DFT-PBEsol gives the band of the bend of OH bonded to Si (mixed with the motion of the slab's own bonds; Si-O stretch of OH bonded to Si; 2 modes per cell) at the reacting site before the step O-H* + RuCp2 → O-Ru(C5H5)* + CpH on OH-terminated α-cristobalite SiO₂(101) with 4.9 single Si-OH groups per nm² (cell area 1.6 nm²) (remark: not checked against measurements) an IR intensity per cell with the field normal to the surface of 11 km/mol.
DFT-PBEsol gives the band of the Si-H stretch of SiH bonded to B and two Si (one mode per cell) at the reacting site after the step BH3(g) → BH2* + H* (at the two atoms of one dimer (bare Si and bare Ge)) on otherwise H-covered Si(001)-2×1 (2.4 nm² cell) (remark: not checked against measurements; the product may have lower forms) an IR intensity per cell with the field normal to the surface of 7.1 km/mol.
rev-vdW-DF2 gives the band of the twist of NH2 bonded to two Si (mixed with the Mo-N stretch of N bonded to Mo and Si; one mode per cell) at the reacting site before the step N-MoF5* + N2H4 → N-MoF4(NHNH2)* + HF (earlier: MoF6 binds at N-H and loses F as HF; one surface proton had also moved) on β-Si3N4(0001) with 6.0 NH2 and 6.0 NH per nm² (1.5 nm² cell) (remark: not checked against measurements) an IR intensity per cell with the field normal to the surface of 13 km/mol.
rev-vdW-DF2 gives the band of the Si-O stretch of O bonded to two Hf and Si (mixed with the skeletal bend at Si bonded to three C and O; one mode per cell) at the reacting site after the step O-H* + SiMe3(NMe2) → O-SiMe3* + HNMe2 on hydroxyl-covered monoclinic HfO₂(001) with 7.6 bridged OH groups per nm² (cell area 1.1 nm²) (remark: not checked against measurements; the product may have lower forms) an IR intensity per cell with the field normal to the surface of 180 km/mol.
rev-vdW-DF2 predicts that the band of the Ge-H stretch of GeH bonded to three Ge (one mode per cell) at the reacting site before the step AsH3(g) → AsH2* + H* (at two bonded surface atoms (bare Ge and bare Ge)) on otherwise H-covered Ge(110) (1.4 nm² cell) (remark: not checked against measurements) has an IR intensity per cell with the field normal to the surface of 14 km/mol.
r2SCAN+rVV10 predicts that the band of the antisymmetric Al-O stretch of OH bonded to three Al (mixed with the skeletal bend at OH bonded to three Al; bend of OH bonded to Al; 7 modes per cell) on hydroxylated (0001) surface of α-Al₂O₃ at OH coverages of 5.1 nm⁻² (terminal) and 5.1 nm⁻² (bridging) (cell area 1.4 nm²) (remark: not checked against measurements) has an IR intensity per cell with the field normal to the surface of 0.0 km/mol.
DFT-PBEsol gives the band of the torsion of NH2 bonded to Al (mixed with the wag of NH2 bonded to Al; the lower in wavenumber of 2 such; one mode per cell) on AlN(0001) with 0.75 ML NH₂ and 0.25 ML NH₃ on the top-layer Al atoms (cell area 1.0 nm²) (remark: not checked against measurements; the slab has an unscreened polarization field) an IR intensity per cell with the field normal to the surface of 4.4 km/mol.
rev-vdW-DF2 predicts that the band of the bend of OH bonded to two In (one mode per cell) at the reacting site before the step O-H* + SiMe3(NMe2) → O-SiMe3* + HNMe2 on hydroxylated bixbyite-type In₂O₃(111) (3.4 bridging OH nm⁻²) (cell area 1.8 nm²) (remark: not checked against measurements) has an IR intensity per cell with the field normal to the surface of 0.1 km/mol.